DFT results

With HSE06-D3(BJ) on r²SCAN+rVV10 geometries, we obtain for PtSSe (S-Pt-Se from the top) on GaS in the AbbA AcB stacking (stacking listed bottom to top, anions in uppercase, layers strained to a common in-plane lattice constant) (remark: not checked against measurements) an electrostatic potential step (vacuum above minus below) of -817.3 mV.